Task: estimate the rev-vdW-DF2 result for SiCl4 adsorbed on Si-terminated C54-TiSi2(111) precovered with 3.7 N(CH3)2 per nm² (1.36 nm² cell) (remark: this method missed its lab check on clean surfaces).
Answer: binding energy to the surface (negative if bound) -0.35 eV and change in E_ads with respect to the pristine surface (positive = less strongly bound) 0.03 eV

Q: What does optB88-vdW//rev-vdW-DF2 give for Al(EtCp) adsorbed on Al-terminated Ni2Al3(10-11) (remark: the same calculation in rev-vdW-DF2 missed its lab check)?
A: The binding energy to the surface (negative if bound) is -1.90 eV and the E_f [reference phases: Al(s), CH4(g), H2(g)] is 5.82 eV.

Task: estimate the optB88-vdW//rev-vdW-DF2 result for Si-precovered Mo(321) (5.4 Si per nm²) with adsorbed MoOCl4 (lateral cell area: 1.11 nm²) (remark: the same calculation in rev-vdW-DF2 missed its lab check on clean surfaces; it may split as it lands).
Answer: binding energy to the surface (negative if bound) -4.37 eV and change in E_ads with respect to the pristine surface (positive = less strongly bound) 2.42 eV

Q: What does rev-vdW-DF2 give for atomic Cl on Ni–Si-terminated NiSi(111) in the presence of 7.8 adsorbed Ni per nm² (lateral cell area: 1.16 nm²) (remark: this method missed its lab check on clean surfaces)?
A: The binding energy to the surface (negative if bound) is -3.94 eV and the change in E_ads with respect to the pristine surface (positive = less strongly bound) is -0.11 eV.

Task: estimate the r2SCAN+rVV10 result for HCOOH on fluorinated bixbyite In2O3(111) (3.4 bridging F/nm²) (molecular adsorption, coverage 0.56 nm⁻²) (remark: not checked against measurements; at best metastable, as a reacted form is lower in r2SCAN+rVV10; a bond of the surface opens).
Answer: ΔE_ads (negative means binding) -1.36 eV

Q: What does optB88-vdW//rev-vdW-DF2 give for Cl adatom on Al/Co-terminated CoAl(110) with 6.6 CH3 per nm² preadsorbed (lateral cell area: 0.91 nm²) (remark: the same calculation in rev-vdW-DF2 missed its lab check on clean surfaces)?
A: The binding energy to the surface (negative if bound) is -3.18 eV and the change in E_ads with respect to the pristine surface (positive = less strongly bound) is 0.57 eV.

Q: What does rev-vdW-DF2 give for B-precovered Ru(10-15) (23.6 B per nm²) with adsorbed CH3NC(CH3)NCH2 (lateral cell area: 1.35 nm²) (remark: this method missed its lab check on clean surfaces; the surface itself rearranges; the search may have missed a lower arrangement of the layer)?
A: The binding energy to the surface (negative if bound) is -5.23 eV and the change in E_ads with respect to the pristine surface (positive = less strongly bound) is -1.49 eV.

Q: What does rev-vdW-DF2//r2SCAN+rVV10 give for HBr on AlN(10-10) with every top Al capped by one NH2 and every top N capped by one H (molecular adsorption, coverage 1.08 nm⁻²) (remark: not checked against measurements; at best metastable, as a reacted form is lower in r2SCAN+rVV10)?
A: The ΔE_ads (negative means binding) is -0.21 eV.

Q: What does optB88-vdW//rev-vdW-DF2 give for HCOOH adsorbed on the (111) face of rhodium with an existing adlayer of 1.3 acac/nm² (1.57 nm² cell, acac: acetylacetonate) (remark: the same calculation in rev-vdW-DF2 missed its lab check on clean surfaces)?
A: The binding energy to the surface (negative if bound) is -0.89 eV.

Task: estimate the RPBE-D3//r2SCAN+rVV10 result for CF2 adsorbed on GaN(0001), with H on three in four of the top Ga atoms (coverage 0.95 per nm², intact) (remark: not checked against measurements; the slab has an unscreened polarization field; at best metastable, as a reacted form is lower in r2SCAN+rVV10).
Answer: ΔE_ads (negative means binding) -0.94 eV

Q: What does RPBE//rev-vdW-DF2 give for adsorbed C6H6 on Pt(111) (remark: the same calculation in rev-vdW-DF2 missed its lab check)?
A: The binding energy to the surface (negative if bound) is -0.23 eV and the E_form using CH4 gas and H2 gas as references is 6.76 eV.

Q: What does r2SCAN+rVV10//rev-vdW-DF2 give for I(ads) on tetragonal MoSi2(112) with Si termination and 14.5 O(ads) per nm² already present (lateral cell area: 1.24 nm²) (remark: the same calculation in rev-vdW-DF2 missed its lab check on clean surfaces; the surface itself rearranges; the layer rearranges into a lower form than its reference; the layer has a lower arrangement that the search missed; may include a further rebuilding of the surface)?
A: The binding energy to the surface (negative if bound) is -4.03 eV and the change in E_ads with respect to the pristine surface (positive = less strongly bound) is -1.24 eV.

Task: estimate the RPBE//rev-vdW-DF2 result for RhCl3 adsorbed on Al/Rh-terminated RhAl(110) precovered with 3.0 CH3CH(CH2)CH3 per nm² (1.01 nm² cell) (remark: the same calculation in rev-vdW-DF2 missed its lab check on clean surfaces; the layer rearranges into a higher form than its reference, and a lower one may exist; an adsorbed state may be short-lived; it may split as it lands).
Answer: binding energy to the surface (negative if bound) -2.39 eV and change in E_ads with respect to the pristine surface (positive = less strongly bound) 0.62 eV

Task: estimate the HSE06-D3//r2SCAN+rVV10 result for CF2 adsorbed on bare NiO(100) (coverage 0.73 per nm², intact) (remark: not checked against measurements; no Hubbard U).
Answer: ΔE_ads (negative means binding) -1.64 eV

Q: What does ωB97M-V//r2SCAN+rVV10 give for acetylacetone (enol) adsorbed on bare monoclinic ZrO2(001) (molecular adsorption, coverage 0.93 nm⁻²) (remark: the surface is metastable, as it has a lower form; at best metastable, as a reacted form is lower in r2SCAN+rVV10; a bond of the surface opens)?
A: The ΔE_ads (negative means binding) is -3.17 eV.

Task: estimate the r2SCAN+rVV10 result for SiMe3(NHSiMe3) adsorbed on a free monolayer of WS2 (molecular adsorption, coverage 0.72 nm⁻²) (remark: not checked against measurements).
Answer: ΔE_ads (negative means binding) -0.52 eV

Q: What does rev-vdW-DF2//r2SCAN+rVV10 give for Cl2 on the rutile SnO2 (110) surface, bare (molecular adsorption, coverage 0.78 nm⁻²) (remark: not checked against measurements; depends on the slab's thickness; at best metastable, as a reacted form is lower in r2SCAN+rVV10)?
A: The ΔE_ads (negative means binding) is -0.76 eV.

Task: estimate the ωB97M-V//r2SCAN+rVV10 result for clean amorphous HfO2 with adsorbed O2 (molecular adsorption, coverage 0.84 nm⁻²) (remark: not checked against measurements; one small patch, and a learned potential made the glass).
Answer: ΔE_ads (negative means binding) -0.33 eV

Q: What does RPBE//rev-vdW-DF2 give for AlI3* on Al/Ni-terminated NiAl(110) bearing 1.2 pre-adsorbed 1,4-diisopropyl-1,4-diazabutadiene (iPr-dad) molecules per nm² (1.64 nm² cell, iPr-dad: 1,4-diisopropyl-1,4-diazabutadiene) (remark: the same calculation in rev-vdW-DF2 missed its lab check on clean surfaces; an adsorbed state may be short-lived)?
A: The binding energy to the surface (negative if bound) is -0.46 eV.

Task: estimate the r2SCAN+rVV10//rev-vdW-DF2 result for H2 on CoSi2(111) with Si termination and an H precoverage of 10.8 per nm² (lateral cell area: 1.12 nm²) (remark: the same calculation in rev-vdW-DF2 missed its lab check on clean surfaces).
Answer: binding energy to the surface (negative if bound) -0.05 eV and change in E_ads with respect to the pristine surface (positive = less strongly bound) -0.01 eV

Task: estimate the r2SCAN+rVV10 result for O3 adsorbed on Co(0001) precovered with 1 ML H in fcc hollows (molecular adsorption, coverage 1.19 nm⁻²) (remark: not checked against measurements; at best metastable, as a reacted form is lower in r2SCAN+rVV10).
Answer: ΔE_ads (negative means binding) -1.42 eV

Q: What does HSE06-D3//r2SCAN+rVV10 give for Hf(NEtMe)4 adsorbed on bare wurtzite ZnO(10-10) (molecular adsorption, coverage 0.54 nm⁻²) (remark: not checked against measurements)?
A: The ΔE_ads (negative means binding) is -3.90 eV.

Task: estimate the RPBE//rev-vdW-DF2 result for Ru(acac)2(CO)2 adsorbed on Al/Ru-terminated RuAl(110) (acac: acetylacetonate) (remark: the same calculation in rev-vdW-DF2 missed its lab check).
Answer: binding energy to the surface (negative if bound) 0.20 eV and formation energy referenced to solid Ru and gas-phase CH4, H2O and H2 16.66 eV

Q: What does RPBE-D3//r2SCAN+rVV10 give for SiMe3(NMe2) adsorbed on Si(100)-(2×1), with one Br on each dimer atom (molecular adsorption, coverage 0.85 nm⁻²) (remark: not checked against measurements)?
A: The ΔE_ads (negative means binding) is -0.52 eV.

Q: What does optB88-vdW//rev-vdW-DF2 give for CH2CCH2 on SiCl-precovered (8.6 nm⁻²) Ni-terminated δ-Ni2Si(100), b<a<c (lateral cell area: 1.05 nm²) (remark: the same calculation in rev-vdW-DF2 missed its lab check on clean surfaces; the layer has a lower arrangement that the search missed)?
A: The binding energy to the surface (negative if bound) is -0.32 eV.

Task: estimate the rev-vdW-DF2 result for Si2H6 on NbSi2(10-12) with Si termination and an F precoverage of 16.3 per nm² (lateral cell area: 1.53 nm²) (remark: this method missed its lab check on clean surfaces; the surface itself rearranges; it may split as it lands; the layer has a lower arrangement that the search missed; may include a further rebuilding of the surface).
Answer: binding energy to the surface (negative if bound) -0.31 eV

Q: What does r2SCAN+rVV10//rev-vdW-DF2 give for RuF5 adsorbed on Ru/Si-terminated CsCl-type RuSi(110) precovered with 4.1 I per nm² (0.97 nm² cell) (remark: the same calculation in rev-vdW-DF2 missed its lab check on clean surfaces; the surface itself rearranges; an adsorbed state may be short-lived; it may split as it lands)?
A: The binding energy to the surface (negative if bound) is -3.16 eV and the change in E_ads with respect to the pristine surface (positive = less strongly bound) is 1.38 eV.

Task: estimate the HSE06-D3//r2SCAN+rVV10 result for OH adsorbed on bare amorphous Al2O3 (coverage 0.90 per nm², intact) (remark: not checked against measurements; one small patch, and a learned potential made the glass; a bond of the surface opens).
Answer: ΔE_ads (negative means binding) -1.96 eV

Q: What does RPBE//rev-vdW-DF2 give for Al(N(CH3)2)2(hfac) adsorbed on Al/Cu-terminated η2-CuAl(001) (axes b < c < a) (hfac: hexafluoroacetylacetonate) (remark: the same calculation in rev-vdW-DF2 missed its lab check)?
A: The binding energy to the surface (negative if bound) is -1.16 eV and the formation energy relative to Al(s), CH4(g), NH3(g), H2O(g), HF(g) and H2(g) is 12.91 eV.

Q: What does HSE06-D3//r2SCAN+rVV10 give for C2H4 adsorbed on Ge(100)-(2×1) with one OH and one H per dimer, all OH on the same side of the row (molecular adsorption, coverage 0.78 nm⁻²) (remark: not checked against measurements; at best metastable, as a reacted form is lower in r2SCAN+rVV10)?
A: The ΔE_ads (negative means binding) is -0.33 eV.

Q: What does rev-vdW-DF2 give for CH3COOH adsorbed on bare Nb(110) (molecular adsorption, coverage 0.81 nm⁻²) (remark: the same calculation in r2SCAN+rVV10 missed its lab check; at best metastable, as a reacted form is lower in r2SCAN+rVV10)?
A: The ΔE_ads (negative means binding) is -2.08 eV.

Q: What does r2SCAN+rVV10//rev-vdW-DF2 give for (CH3)2NNH2(ads) on PF3-precovered Ir(111) with a PF3 areal density of 2.9 × 10^14 cm⁻² (lateral cell area: 1.03 nm²) (remark: the same calculation in rev-vdW-DF2 missed its lab check on clean surfaces)?
A: The binding energy to the surface (negative if bound) is -2.26 eV and the change in E_ads with respect to the pristine surface (positive = less strongly bound) is -0.07 eV.